DFT results

r2SCAN+rVV10 gives a lone Cu adatom on the W-alloyed Al(111) surface, with W in 25% of top-layer sites (remark: this method missed its lab check on metal adatoms; the added element's arrangement is assumed; one such structure, met by chance) an adsorption energy of the atom from vacuum, after it has incorporated into or reconstructed the surface of -3.570 eV.